GeS2, nanosheet
functional: DFT (PBEsol)
VBM depth below vacuum: 5.58 eV

GeS4Sb2, nanosheet
functional: DFT-LDA
remark: doubtful
VBM depth below vacuum: 5.89 eV